First-principles data

Crystal & Symmetry & System & Functional & Remark & Highest Γ-point phonon frequency [cm-1] \\
\hline
Rb$_{3}$LaCl$_{6}$ & R$\bar{3}$ & - & DFT (PBEsol) & without LO-TO splitting & 248 \\
Si$_{4}$GeSn$_{3}$ & Pmm2 & +1.6% biaxial strain in the (010) plane, other dimensions held & HSE06 hybrid DFT & without LO-TO splitting & 428 \\